| compound | space group | system | functional | remark | result | lab value |
|---|---|---|---|---|---|---|
| Cs2Pt3 | R-3m | - | r²SCAN | - | ρ_calc 8.26 g/cm^3; atomisation energy per atom 3.77 eV atom⁻¹; density of states at the Fermi level 0.643 per eV per atom | - |
| VTaO₅ | Pnma | fluorine on the oxygen site | the study of a defect in HSE06 (with r2SCAN+rVV10's lattice and size correction) | - | EC − ED of the dopant (HSE06) 0.52 eV; HSE06 energy separation between the deepest defect level and the nearest band edge 0.52 eV | - |
| Ta₂Zr₃Y₂C₆ | R3̄m | - | r²SCAN | - | atomic volume 14 Å^3/atom | - |
| Fe₂Si₄O₁₁ | P1̄ | - | r2SCAN+U | - | enthalpy of formation -2.6 eV atom⁻¹ | - |
| Co8(IO3)(SO4)7F | Cm | - | r2SCAN+U | - | enthalpy of formation -1.5 eV atom⁻¹ | - |
| MgSn2O3 | Pnma | - | r²SCAN | - | ionisation energy of a hydrogen-like donor 26.8 meV; donor Bohr radius 16.7 angstrom; static relative permittivity εr screening a point charge 15.9 | - |
| Sn₃O₄F₄ | Pbcn | - | r2SCAN+rVV10 | - | enthalpy of formation -2.3 eV atom⁻¹ | - |
| AlIrNiMg₂ | I4mm | - | r²SCAN | - | atomic volume 15 Å^3/atom | - |
| inverse spinel magnesium indate | P4₁22 | compare: mixture | DFT-LDA | - | V_LDA 12.11 Å^3/atom; formation energy in the local density approximation -2.183 eV atom⁻¹ | - |
| AgTi₂C | P3̄m1 | - | GGA-PBEsol | - | ρ_calc 6.48 g/cm^3; E_hull (compound itself excluded from the hull) 22 meV per atom; density of states at the Fermi level 0.46 per eV per atom | - |
| NbMnMg₄N₆ | C2 | (101̄) surface, slab: large | r²SCAN | - | Ead of Cl using r²SCAN -0.68 eV | - |
| Mg₁₅Y | P3m1 | - | r²SCAN | - | net magnetic moment μ 0.0 μB per atom | - |
| Ni₂AcAs₂ | Pnma | (302) surface, ISPIN = 1 | r²SCAN | - | surface energy per unit area 1.1 J/m² | - |
| In₅Li₂As₃Te₄ | I4̄m2 | - | r2SCAN+rVV10 | - | net magnetic moment μ 0.0 μB per atom | - |
| W₂Nb₇CsSi₁₈N₃₆ | P6̄m2 | - | r²SCAN | - | net magnetic moment μ 0.0 μB per atom | - |
| V₃AlMg₂Ag₂O₁₂ | Cc | (130) surface | GGA-PBEsol | perhaps lowered by a distortion | surface energy per unit area 0.8 J/m² | - |
| Ti₂CN₄ | Immm | - | r²SCAN | - | net magnetic moment μ 0.0 μB per atom | - |
| Hf3SnB8O20 | P1 | - | r²SCAN | - | K0 233 GPa | - |
| In₃Ag₈Sm₅ | Pm3̄m | - | r²SCAN | 4f moments left out | net magnetic moment μ 0.0 μB per atom | - |
| NbHf₃C₄ | R3̄m | dilute Cu solute | r²SCAN | - | Cu solution energy E_sol 2.65 eV; enthalpy of solution of Cu at saturation 2.65 eV; ΔV_rel(Cu) 9.3 Å³; ΔH_sol(saturation) − ΔH_sol(elemental reference) 0.00 eV | - |
| orthorhombic tungsten(IV) oxide | Pnma | (001) surface | r2SCAN+U | - | surface energy per unit area 1.7 J/m² | - |
| Al₂Ru₃Sc | Cmmm | (100) surface | r²SCAN | on the ScRu side of (100), with the saddle 0.32 eV below the gas | N₂ dissociation barrier starting from the gas-phase molecule at the r2SCAN level 0.00 eV | - |
| BePt₈Ni₃ | P3̄m1 | (0001) surface, slab: large | r²SCAN | - | Ead of F using r²SCAN 0.76 eV | - |
| Zn₄Ge₅P₆Te | F4̄3m | - | r²SCAN | - | ρ_calc 4.59 g/cm^3; E_hull (compound itself excluded from the hull) 58 meV per atom; atomisation energy per atom 3.22 eV atom⁻¹ | - |
| VBaO₃Cl | Pnma | - | r²SCAN | - | net magnetic moment μ 0.0 μB per atom | - |
| Cd₃B₂S₆ | R3̄ | - | r2SCAN+rVV10 | - | enthalpy of formation -0.5 eV atom⁻¹ | - |
| SiAs2Te4 | P42/m | (120) surface | r2SCAN+rVV10 | - | surface energy per unit area 0.1 J/m² | - |
| W₄In₆Se₁₇ | P312 | - | r²SCAN | - | ρ_calc 6.72 g/cm^3; E_hull (compound itself excluded from the hull) 32 meV per atom; atomisation energy per atom 3.93 eV atom⁻¹; density of states at the Fermi level 0.09 per eV per atom | - |
| Mn2Pt5Cu | Cmmm | - | r²SCAN | - | rigidity modulus 84 GPa; E 222 GPa | - |
| TaTlO₃ | Fd3̄m | - | GGA-PBEsol | - | calculated minimum direct energy gap 1.18 eV | - |
| cerium disilicide | I4₁/amd | - | r²SCAN | - | calculated Eg 0.0 eV | band gap 0 eV (ThSi2 type, a metal, no gap) |
| tetragonal Rh₂CuO₄ | - | (102) surface | r²SCAN | - | surface energy per unit area 1.5 J/m² | - |